Simulation summary

| compound | symmetry | case | functional | result |
|---|---|---|---|---|
| CuCa2Ge2(010) | C2/m | 8.6 Å slab | r²SCAN | surface energy σ 1.1 J/m2 |
| RhSc2GeSi | C2/m | neutral Ge vacancy (V_Ge), cell size N_atoms = 30 | HSE | electronic density of states near the Fermi level (within about 0.4 eV) 0.461 states/eV per atom |
| zinc blende ZnTe | - | Cr incorporated on the Zn sublattice (Cr_Zn), substitution level 1/16 | r²SCAN | total magnetization of the cell 4 Bohr magnetons; largest atomic spin magnetic moment 3.846 Bohr magnetons |
| VPd3 | Pm-3m | Sr substituting for V, 1 in 8 | PBEsol+DMFT | largest paramagnetic-state d-shell local moment at long times 1.820 Bohr magnetons; largest instantaneous d-shell magnetic moment 2.501 Bohr magnetons |
| InHg2AgS4(010) | Cm | 4.1 Å slab | HSEsol | calculated E_gap 2.8 eV |
| Ru2SbAsS2 | P21 | - | mBJ | calculated E_gap 1.2 eV |
| MAX-phase AlTi2N | - | Bi incorporated on the Ti sublattice (Bi_Ti), substitution level 1/16 | r²SCAN+SOC | electronic density of states near the Fermi level (within about 0.4 eV) 0.442 states/eV per atom |
| NbLi2F6(11-20) | P-31m | 9.9 Å slab | r²SCAN | electronic density of states near the Fermi level (within about 0.2 eV) 1.153 states/eV per atom |